[r2SCAN on HSE06 geometries] alpha-Al2O3 (R-3c), interstitial Mo, charge +1, spin 1/2, about Ci symmetry, nucleus: Al with 6 O at 1.84 to 1.98 Å, 3.69 Å from the atom with the most spin, mean of 2 alike (remark: the isotropic part lacks core polarization): isotropic ²⁷Al hyperfine coupling a = 2.67 MHz, axial ²⁷Al hyperfine coupling b (A∥ = a + 2b) = 0.54 MHz
[hybrid DFT (HSE06)] w-AlN, V_Al-Zr_Al, charge 0, spin 1, about Cs symmetry, nucleus: Al with 4 N at 1.87 to 1.89 Å, 1.89 Å from the atom with the most spin, mean of 2 alike (remark: the isotropic part lacks core polarization): isotropic ²⁷Al hyperfine coupling a = -12.9 MHz, axial ²⁷Al hyperfine coupling b (A∥ = a + 2b) = 0.65 MHz